Simulation summary

Crystal, Symmetry, Functional, Bulk modulus B0 [GPa]
tetragonal Pd9Au2Ag, P4/mmm, PET-OMAD-S (machine-learned potential), 168
Nb11Mo, Cmmm, PET-OMAD-S (machine-learned potential), 155
tetragonal HfNb2VC4, I4/mmm, MACE-MPA-0 (machine-learned potential), 288
monoclinic Li8TeSe3O16, P2, GGA-PBEsol, 78
tetragonal Ag8Al, I4/mmm, MACE-MPA-0 (machine-learned potential), 82
hexagonal YbHg2, P6/mmm, GGA-PBEsol, 58
tetragonal FeNi5, P4/mmm, GGA-PBEsol, 220
Y4SnSbS2, P2/m, GGA-PBEsol, 75
CaY2Pd, P4/mmm, MACE-MPA-0 (machine-learned potential), 37
hexagonal CaPd4Ga6, P-6m2, r2SCAN meta-GGA, 110
monoclinic Ag3PdZn2Si4, C2, GGA-PBEsol, 104
orthorhombic Ti4Pd2Si3Ge, Amm2, PET-OMAD-S (machine-learned potential), 149